First-principles data

HfN in Fm-3m, I trapped at a vacancy of Hf, I next to 6 N and 12 Hf
functional: r2SCAN+rVV10 on rescaled r2SCAN geometries
remark: not checked against measurements; the lowest interstitial has a host atom off its site, which may take a high barrier to reach; the small cell strains the interstitial, raising its energy
vacancy trapping energy of interstitial iodine neglecting zero-point energy (positive when trapping is favorable): 7.23 eV
I–vacancy binding energy (relative to interstitial I, positive for attraction, with r2SCAN ZPE correction): 7.24 eV